Co_i in amorphous TeO₂ (q = +2, midgap Fermi level, mean over the most stable site in each supercell) was studied in PBEsol on r2SCAN geometries (remark: not checked against measurements; a learned potential made the glass), where its solution energy (against bulk Co) equals 0.51 eV and its solution energy (against a free Co atom) equals -5.31 eV. Within HSE06 on r2SCAN geometries, an extra Sr atom in amorphous AlN (charge +2, Fermi level at mid-gap, mean over cells' lowest sites) (remark: not checked against measurements; a learned potential made the glass; the glass settled further in some cells) is found to have a solution energy (against a free Sr atom) of -1.71 eV. Within optB86b-vdW on r2SCAN geometries, the point defect Mn_Si in dinickel silicide (Ni₂Si) (Pnma, No. 62) (rich limits from the elemental reference phases or the onset of spontaneous vacancy formation, neglecting secondary compound phases) (remark: not checked against measurements) is found to have a solution energy (Ni-rich, Mn from bulk Mn) of -0.15 eV and a solution energy (Si-rich, Mn from bulk Mn) of 1.46 eV. F trapped at a vacancy of C in WC (P-6m2) (F next to 6 W and 8 C, including the vacancy's formation, F taken from HF with release of H2, removed C referred to the pure element) was studied in PBEsol on rescaled r2SCAN geometries (remark: not checked against measurements), where its solution energy (without zero-point energy) equals 3.66 eV and its solution energy (with zero-point energy from r2SCAN) equals 3.61 eV.